Simulation summary

ZrPd2Sb (P63/mmc, no. 194), neutral antisite Sb on the Pd sublattice, vs. pure elements, 32 atoms/cell; PBEsol; E_form: 2.18 eV
ZrZn3 (P63/mmc, no. 194), neutral vacancy on the Zr sublattice, supercell of 24 atoms, under zinc-rich conditions; LDA (remark: doubtful: it includes the strain energy of another functional's geometry); E_form: 1.35 eV
InP (indium phosphide), neutral vacancy on the In sublattice, supercell of 32 atoms, under indium-rich conditions; r²SCAN; E_form: 4.84 eV
Rb2AgCoCl6 (Fm-3m, no. 225), neutral vacancy on the Ag sublattice, vs. pure elements, 40 atoms/cell; PET-OMat-S (machine-learned potential); E_form: 0.46 eV
MgCo (Fd-3m), neutral Co-on-Mg antisite, 24-atom cell, Co-rich; LDA (remark: doubtful: it includes the strain energy of another functional's geometry); E_form: 1.37 eV
Sc8C5 (C2/m), neutral C vacancy (site 2 of 3), 26-atom cell, Sc-rich; LDA (remark: doubtful: it includes the strain energy of another functional's geometry); E_form: 0.38 eV
CuMnGaS3 (P1), neutral Cu-on-Ga antisite, 36-atom cell, from the pure elements; PET-OMat-S+D3(BJ) (machine-learned potential); E_form: 1.14 eV
ZrTi2N (Cmmm), neutral Zr vacancy, 36-atom cell, from the pure elements; r2SCAN+rVV10; E_form: 4.79 eV
TiTa2Nb6 (C2/m, no. 12), neutral vacancy on the Ta sublattice, vs. pure elements, 36 atoms/cell; PBEsol; E_form: 2.90 eV
Ti2Pt9In (P4/mmm, no. 123), neutral antisite In on the Pt sublattice (site 2 of 4), vs. pure elements, 24 atoms/cell; optB88-vdW (remark: doubtful: it includes the strain energy of another functional's geometry); E_form: 1.20 eV
BaPtSi3 (I4mm, no. 107), neutral antisite Pt on the Si sublattice (5-fold site), vs. pure elements, 25 atoms/cell; PBEsol; E_form: -0.74 eV
WSTe (Cm, no. 8), neutral antisite Te on the S sublattice (site 4 of 4), vs. pure elements, 24 atoms/cell; r²SCAN (remark: doubtful: it includes the strain energy of another functional's geometry); E_form: 1.21 eV